- single Mo adatom on one-layer MoSe₂, unreacted with the surface: PBEsol (remark: the same calculation in r2SCAN+rVV10 missed its lab check) adatom binding energy Eb, free-atom reference (positive = bound) 1.27 eV
- gas-phase dissociation Ru(EtCp)Me(CO) → Ru(EtCp)(CO) + CH3: ωB97M-V//ωB97X-D3(BJ) (remark: not checked against measurements) bond dissociation energy at 0 K 2.52 eV
- the reaction WCl5* + B* → WCl4* + BCl* on W(110): rev-vdW-DF2 (remark: this method missed its lab check; the barrier may be far too high, as the path may not begin at the reactant's lowest pose; only an estimate, as no saddle converged) Ea relative to separately adsorbed reactants 0.50 eV
- amorphous In-Ga-Zn oxide (In:Ga:Zn = 4:2:3), 12 non-hydroxyl O atoms (those within 4 Å of the defect) at interstitial H (charge +1; as a hydroxyl; nearest metals Ga at 2.3 Å, Zn at 2.4 Å, Ga at 2.8 Å, In at 3.1 Å and Zn at 3.2 Å): r2SCAN (remark: not checked against measurements; a learned potential made the glass; without the cell's charged background, about 0.2 eV higher per unit of positive charge) average defect-induced change in the initial-state O 1s binding energy of the same atoms 0.02 eV
- 3C-SiC (F-43m) with As on 1.56% of the Si sites (7.6×10²⁰ cm⁻³), periodic array of neutral dopants, at the undoped r2SCAN lattice, no spin-orbit coupling: TASK on r2SCAN geometries (remark: the same calculation in HSE06 missed its lab check) calculated bandgap shift upon doping, measured between the host-like band edges -0.025 eV
- α-cristobalite SiO₂(101) with single silanols (one OH per surface Si) at 4.9 per nm², reaction O-AlEt2* → O-AlHEt* + CH2=CH2 (β-hydride elimination; following O-H* + AlEt3 → O-AlEt2* + C2H6; the grafted Al is bonded to one O and one OH of the surface), surface cell area 1.63 nm²: rev-vdW-DF2//r2SCAN+rVV10 (remark: not checked against measurements) activation barrier 1.86 eV, Eb,rev referenced to the adsorbed products 0.52 eV
- Re at the Σ3 (112)[1-10] symmetric tilt grain boundary in bcc Mo, one solute atom per 0.73 nm²: RPBE (remark: only its sign in r2SCAN was checked against measurements) Rice-Wang change in cleavage work per impurity atom (negative when embrittling), impurity at its minimum-energy site on either cleaved surface 0.08 eV
- scission of surface-bound CHCCHC(C)CHC into surface-bound CCHC(C)CHC and CH on Ru(10-11): optB88-vdW//rev-vdW-DF2 (remark: not checked against measurements) ΔEr (each adsorbed species calculated separately) -0.99 eV